gahnite (ZnAl2O4), applied [001]–[110] shear of +1.5%
functional: DFT-PBEsol
remark: doubtful
hole eff. mass (directional harmonic avg.): 0.884 m_0

Sn3Zr2SSe9 (P3m1), +3% axial strain along [11-20] at fixed cross-section
functional: rev-vdW-DF2
elastic strain energy: 6.958 meV/atom
tension-positive uniaxial stress: 2.861 GPa